When the P_{Ge}⁰ defect in tetragonal GeP (32-atom cell, P-rich growth conditions) is calculated with DFT (r2SCAN), the formation energy is 0.44 eV.
We ran DFT (PBEsol) on Sn substituting for Zr (15-fold site) in Zr3IrN (Cmcm) (1 in 18) and found that its electronic DOS in a window of about ±0.4 eV centered on the Fermi energy is 0.631 states/eV per atom.
When the Vac_{Sc}⁰ defect in Sc₃Cu₄Sn₂ (P31m) (27 atoms per supercell, pure elements as reference) is calculated with r²SCAN+SOC (remark: doubtful: it includes the strain energy of another functional's geometry), the formation energy is 2.56 eV.
We ran HSE03 on a 2D form of Co₂AsTe₂ (P6₃/mmc) (1-layer-thick film) and found that its calculated VBM–CBM gap is 0.00 eV.
We ran PBEsol+DMFT on the Vac_{Cr}⁰ defect in Hf₂CrMn₃ (R3̄m) (24-atom host supercell) and found that its highest long-lived on-site d-electron moment in the paramagnetic (PM) phase is 0.803 μ_B and its maximum equal-time d-shell moment is 2.206 μ_B.
We ran SCAN on Cd₂HgSSe₂ (I4̄m2) (remark: doubtful: it includes the strain energy of another functional's geometry) and found that its E_form is -0.54 eV atom⁻¹.
We ran hybrid DFT (HSE06) on the Al_{Sc}⁰ defect (site 2 of 2) in YSc₃Al₂N₆ (C2/m) (36-atom host supercell) and found that its calculated largest gap near EF is 1.566 eV and its calculated energy gap between occupied and unoccupied states is 1.566 eV.
We ran DFT (r2SCAN) on FeAs₄(001) (C2/m) (18.6 Å thick film) (remark: doubtful: it includes the strain energy of another functional's geometry) and found that its specific surface energy is 1.36 J m⁻².